First-principles data

crystal	symmetry	case	method	calculated band gap [eV]
T′-CuLa2O4	I4/mmm	(110) biaxial strain, ε = +3%	HISS	0.00
Al2NbPt	P4/mmm	+0.75% strain applied along the [001] axis	HSE	0.00